DFT results

| Compound | Case | Functional | Remark | Ionisation energy (from the bulk band edge, mean of both faces) [eV] |
|---|---|---|---|---|
| cubic-derived (Fm-3m) HfO<sub>2</sub> (111) film with 3 layers of metal ions and vacuum on both sides | clean surface, symmetry-constrained | one-shot HSE06 on r2SCAN+rVV10 orbitals and geometries | this method missed its lab check; keeps its phase only while its symmetry is held; the k-mesh can miss a band edge | 7.84 |
| slab model of the orthorhombic Pca21 ZrO<sub>2</sub> (110) surface (free-standing, 8 cation layers) | clean slab with relaxed in-plane lattice vectors, areas from the initial (as-cut) cell, polar axis along [001] | r2SCAN+rVV10 | the same calculation in HSE06 missed its lab check; the k-mesh can miss a band edge | 6.17 |